[r²SCAN] amorphous InGaZnO4 (cooled at 270 K/ps), Ga atom (with a share of the trapped electrons; neighbours O at 1.90, 1.95 and 1.97 Å; nearest metal In at 2.76 Å; 1.08 Å from the defect) at an O vacancy (charge 0; the missing O was bonded to 2 In and 1 Ga; nearest metals Ga at 1.1 Å, In at 2.0 Å, In at 3.0 Å, Zn at 3.2 Å and In at 3.6 Å) (remark: not checked against measurements; a learned potential made the glass; includes a lasting rearrangement of the glass; with the core hole its sign may differ): initial-state Ga 1s binding-energy shift (relative to its element's mean in the defect-free film) = 0.02 eV, initial-state Ga 1s binding-energy shift (relative to the same atom without the defect) = -0.35 eV